DFT results

| Compound | Symmetry | Case | Method | Remark | Result |
|---|---|---|---|---|---|
| InGaZnO4 (IGZO) | P2/m, #10 | Ga-site Tc, ordered cation arrangement, most stable geometry at each charge q | hybrid DFT (HSE06) | the supercell may bias an open shell's anisotropy; not checked against measurements | change in defect formation energy at -1.5% volumetric strain under hydrostatic deformation, charge state +1, Fermi level at the VBM 120 meV; change in defect formation energy at +1.5% volumetric strain under hydrostatic deformation, charge state +1, Fermi level at the VBM -116 meV; change in defect formation energy at -2% biaxial strain in the (001) plane for charge state +1, with the Fermi level at the VBM -19 meV; change in defect formation energy at +2% biaxial strain in the (001) plane for charge state +1, with the Fermi level at the VBM 29 meV; ΔEf (q = +1, EF = E_VBM) at -1% strain under uniaxial stress along [100] -40 meV; ΔEf (q = +1, EF = E_VBM) at +1% strain under uniaxial stress along [100] 37 meV |
| single H-for-Si substitution in the terminating Si plane of NiSi2(111) | - | H sits at the side of the vacancy, whose formation is included | RPBE on rescaled rev-vdW-DF2 geometries | the same calculation in rev-vdW-DF2 missed its lab check on pure metals; metastable, as the impurity lies lower away from the site | substitution energy (H taken from gaseous ½ H2, Si returned to solid Si) 0.93 eV; solute segregation energy (zero at the corresponding site 4.6 Å deep, negative where this site is more stable) -0.20 eV |
| 4H-silicon carbide | - | C_Si–V_Si center, 4H polytype, charge -3, spin 1/2, on the hexagonal site of Si and the quasi-cubic site of Si, about Cs symmetry, nucleus: C with 4 C at 1.57 to 1.69 Å, part of the defect, 1.57 Å from the atom with the most spin | DD-PBE0 on HSE06 geometries | - | isotropic ¹³C hyperfine coupling constant -26.9 MHz; axial component b of the carbon-13 hyperfine tensor (A∥ = a + 2b) 0.79 MHz; net unpaired spin inside the atomic Voronoi polyhedron -0.009 electrons |
| rutile SnO2 | P42/mnm | B on Sn's site, charge -1, B relaxed off the site, like an interstitial beside a vacancy, no free-carrier scattering, 1e20 defects/cm³, averaged over directions | PBEsol (partly with r²SCAN force constants) + T-matrix and Boltzmann transport | the same calculation in r2SCAN missed its lab check on dopants that give free carriers; the defect's scattering is probably a little low | decrease in the lattice contribution to the thermal conductivity at 300 K 41 %; defect contribution to the thermal resistivity at 300 K 18 m K/kW |
| gaseous Hf(EtCp)(NMe2)2 | - | name: bis(dimethylamido)(ethylcyclopentadienyl)hafnium | PBE0-D3(BJ)//ωB97X-D3(BJ) | not checked against measurements | ionization energy without geometry relaxation 5.34 eV; first adiabatic ionization energy (cation relaxes to a rearranged structure) 4.89 eV |
| unimolecular decomposition of YCl2(SH)(g) to YCl(SH)(g) and Cl(g) | - | - | r²SCAN-D4//ωB97X-D3(BJ) | not checked against measurements | bond dissociation energy (BDE) at 0 K 5.41 eV |
| a-SiO2 (4.1 OH/nm²) | - | reaction O-H* + Ru(cymene)(chd) → O-Ru(cymene)(chd·H)* (Ru(cymene)(chd) = (1,3-cyclohexadiene)(p-cymene)ruthenium) at a full inhibitor layer of bis(dimethylamino)dimethylsilane (bound by SiMe2(NMe2)2 + H* → SiC4H12N* + C2H7N; 2.1 per nm²), less one molecule per cell,, surface cell area 1.45 nm², p = 10 Pa | transition-state theory on HSE06-D3(BJ)//r²SCAN+rVV10 | not checked against measurements; one patch of a glass that a learned potential made; the product can fall back, so it assumes a further step that takes 1 s; the reference layer relaxed to a lower form; the slab has a lower form; with estimated vibrations | log₁₀ of the net reaction rate per surface site (s⁻¹) at 150 °C, side reactions ignored -14.8; log₁₀ of the net reaction rate per surface site (s⁻¹) at 250 °C, side reactions ignored -15.1; log₁₀ of the net reaction rate per surface site (s⁻¹) at 350 °C, side reactions ignored -15.3 |
| hydrogenated amorphous carbon with 36 atomic percent hydrogen (simulated as C96H54) | - | one HF molecule | r²SCAN+rVV10 | not checked against measurements; the glass is a bond-switching model | dissolution energy at the most favourable site (referenced to the free gas, negative for binding, 5-cell median) -0.60 eV; solution energy E_sol including ZPE at the lowest-energy site (vs. the free gas, negative = bound, median of 5 cells) -0.54 eV |
| Si-terminated tetragonal WSi2(112) with adsorbed cyclo[CH2CH2CH2CHCHCH] | - | - | optB88-vdW//rev-vdW-DF2 | the same calculation in rev-vdW-DF2 missed its lab check | formation energy ΔEf with respect to gaseous CH4 and H2 4.23 eV |
| H-passivated Si(111) slab, one H per top Si atom, with 3.5 H per square nanometre adsorbed on it | - | reaction H(g) → H(surface), surface unit cell of 1.15 nm² | r²SCAN+rVV10 | this method missed its lab check on metals; a rebuilt layer, which a real surface needn't reach | coverage-averaged reaction energy, 0 → this coverage -2.08 eV |
| SiH2I2 on 2×1-reconstructed Si0.5Ge0.5(100) with both atoms of each dimer capped by one H | - | intact molecule, surface coverage 0.82 nm^-2 | r²SCAN+rVV10 | one random arrangement of the alloy | E_def(surface) 0.02 eV; deformation energy of the adsorbate 0.00 eV; ΔE_int of the deformed adsorbate and slab -0.42 eV; E_ads,nl (nonlocal dispersion part of the adsorption energy) -0.31 eV; ΔZPE of adsorption 0.01 eV; harmonic wavenumber of the highest-frequency adsorbate mode 2256 cm-1 |
| Li-V co-doped wurtzite AlN with 16.7% Li and 16.7% V on the cation sites | - | zero pressure, one Al32Li8V8N48 SQS | r²SCAN+rVV10 | - | ECN of Al 3.9; mean Al bond length 1.883 Å; ECN of Li 3.6; mean Li bond length 2.021 Å; ECN of V 3.7; mean V bond length 1.819 Å |
| F_i defect in amorphous Ga-Zn oxide, cation ratio Ga:Zn = 5:1 | - | fluoride site at q = -1, bond lengths F–Ga 1.95 Å and F–Zn 2.02 Å, EF at the CBM, referenced to ½F2 | HISS | a learned potential made the glass; not checked against measurements; one site in one model | E_form, charge state -1 -4.42 eV |
| gas-phase reaction BH(NMe2)2 → BH(NMe2) + NMe2 | - | - | CCSD(T)//PBE0-D3(BJ) | not checked against measurements | ΔH_diss(298 K) of the bond 468.7 kJ/mol |
| reaction Ta((CH3)3CN)(N(CH3)2)* → Ta(N(CH3)2)* + (CH3)3CN* on N-terminated ε-TaN(10-11) | - | - | optB88-vdW//rev-vdW-DF2 | the same calculation in rev-vdW-DF2 missed its lab check; the saddle has no imaginary mode on a rigid slab | transition-state energy relative to the adsorbed reactant 1.03 eV |
| the midpoint of the slip by 1/6[11-2] on (111) in a random fcc Cu0.917Si0.083 alloy | - | without segregation | PBEsol on r²SCAN geometries | not checked against measurements | E_GSF 151 mJ/m² |